First-principles data

vdW-DF2 gives a neutral copper vacancy (next to 3 Al and 6 Y) in YCuAl [P-62m] (27-atom cell) a density of states within about 0.4 eV of the Fermi level of 0.622 states/eV per atom.
r2SCAN meta-GGA gives tin replacing nickel (6-fold site) in GdNi7O12 [Im-3] (1 in 14) a density of states within about 0.4 eV of the Fermi level of 0.351 states/eV per atom, a spin polarisation near the Fermi level of -16.03 %, a net spin moment of the cell of 26.27 μB and a largest spin moment on one atom of 6.753 μB.
r²SCAN+rVV10 predicts that Ti4Mn3Rh [Pmmm] (remark: doubtful) has a density of states within about 0.4 eV of the Fermi level of 0.668 states/eV per atom, a spin polarisation near the Fermi level of -64.74 % and a largest spin moment on one atom of 1.465 μB.
HSEsol gives neutral molybdenum on the titanium site (site 1 of 2) in Ti2WMoS8 [Pmm2] (24-atom cell) a density of states within about 0.4 eV of the Fermi level of 0.351 states/eV per atom.
DFT (PBEsol) predicts that hafnium replacing zirconium in Y4ZrSi3 [P-31m] (1 in 4) has a density of states within about 0.4 eV of the Fermi level of 0.774 states/eV per atom.
HSE06 hybrid DFT predicts that a neutral gallium vacancy (site 2 of 2) in Cu11Ga3 [Pm] (28-atom cell) has a density of states within about 0.4 eV of the Fermi level of 0.235 states/eV per atom.
HSE06 hybrid DFT gives Mg2WPd9 [P4/mmm] a density of states within about 0.4 eV of the Fermi level of 0.391 states/eV per atom.
r²SCAN+D3(BJ) gives magnesium replacing indium (site 1 of 2) in CaIn6Sn [P4/mmm] (1 in 24) (remark: doubtful) a density of states within about 0.4 eV of the Fermi level of 0.403 states/eV per atom.
r2SCAN meta-GGA predicts that a neutral boron vacancy in W2B [I4/mcm] (24-atom cell) has a density of states within about 0.4 eV of the Fermi level of 0.489 states/eV per atom.
r2SCAN meta-GGA predicts that Sc3P [Pnma] has a density of states within about 0.4 eV of the Fermi level of 0.902 states/eV per atom.
DFT (PBEsol) predicts that W4Mo3CrC8 [Amm2] has a density of states within about 0.4 eV of the Fermi level of 0.215 states/eV per atom.
SOGGA gives Ca2CuNiSi4 [Imm2] a density of states within about 0.4 eV of the Fermi level of 0.288 states/eV per atom.